Within r²SCAN, a neutral Ta-on-Ru antisite (site 2 of 3) in Ti2Ta2Ru3Cu (space group R3m) (32-atom cell, from the pure elements) (remark: doubtful) is found to have a formation energy E_f of 0.87 eV.
Sn replacing In (site 1 of 5) in In₅GaP₄Sb₂ (space group Pm) (site fraction 1/10) was studied in mBEEF (remark: doubtful: it includes the strain energy of another functional's geometry), where its substitutional energy equals 1.17 eV.
A neutral Pd monovacancy in ZrPdIn₅ (space group P4/mmm) (supercell of 28 atoms) was studied in r²SCAN+SOC, where its density of states within about 0.4 eV of the Fermi energy equals 0.440 states/eV per atom.
Within HSE, the (110) face of MgPt₈ (space group I4/mmm) (t_film = 5.9 Å) is found to have a workfunction of 5.48 eV.
Within r²SCAN+SOC, the (100) face of Zr₂Rh₂Ag (space group P4/mbm) (t_film = 3.7 Å) is found to have an E_surf of 1.92 J/m².
Within HSE, Sn replacing Ga (12-fold site) in Zr₃IrGa₅ (space group P31m) (site fraction 1/15) is found to have a substitutional energy of 1.02 eV.
Within PET-MAD-S 1.6 (machine-learned potential), Hf2TiIr2PdZnIn2 (space group Amm2) is found to have a shear modulus (VRH average) of 67.23 GPa, an aggregate Young's modulus Y (VRH) of 174.7 GPa, a highest phonon frequency at q = 0 for the cell used in the calculation of 245.3 cm^-1, a mixing enthalpy with respect to Amm2 Ti₃Ir₂PdZnIn₂ and Amm2 Hf₃Ir₂PdZnIn₂ of 5.786 meV per atom, a polycrystalline Poisson's ratio ν (Hill average) of 0.299 and a polycrystalline longitudinal elastic wave velocity v_l of 4.314 km s⁻¹.
SrIrCuZn (space group R3m) was studied in PET-MAD-S 1.6 (machine-learned potential), where its stiffness matrix element C44 equals 14.23 GPa, its polycrystalline Poisson's ratio ν (Hill average) equals 0.310, its polycrystalline longitudinal elastic wave velocity v_l equals 3.740 km s⁻¹, its v_t (polycrystal) equals 1.962 km s⁻¹ and its θ_D from the mean sound velocity equals 236.2 K.
Within GGA-PBEsol, a neutral Ti vacancy (site 1 of 4) in Ti4Pt4Ge3Si (space group Cm) (36-atom cell, from the pure elements) is found to have a formation energy E_f of 4.42 eV.
Within HSE, the (001) surface of CeRuSn (space group C2/m) (14.4 Å film) is found to have a calculated band gap of 0.00 eV.
Within HSE, ScZr₈ (space group I4/mmm) is found to have a calculated band gap of 0.00 eV.
Within MACE-MPA-0 (machine-learned potential), the (110) face of NbW (space group P4/nmm) (t_film = 11.2 Å) is found to have an E_surf of 3.14 J/m².
The (001) face of Pt₆Pd₅Ga (space group Immm) (t_film = 11.7 Å) was studied in r²SCAN, where its mean distance to the closest neighbouring atom equals 2.707 angstrom, its separation of the film's two opposite outermost atomic planes equals 9.826 angstrom and its separation of the closest pair of atoms equals 2.638 angstrom.
An atomically thin sheet of β-H₂CoO₂ (3-layer-thick film) was studied in rMGGAC (remark: doubtful: the run may have ended in a false, metastable or unconverged electronic or spin state), where its density of states within about 0.2 eV of the Fermi energy equals 0.942 states/eV per atom.
Within GGA-PBEsol, neutral Pd on the Ta site in Ta₃Pd (space group Pm3̄n) (supercell of 32 atoms) is found to have a density of states within about 0.4 eV of the Fermi energy of 0.903 states/eV per atom.
Within HISS, S replacing O (next to 1 Ge) in melilite-type Ba₂MgGe₂O₇ (site fraction 1/14) is found to have a calculated maximum gap around the Fermi energy of 5.287 eV and a calculated electronic gap between occupied and empty levels of 5.287 eV.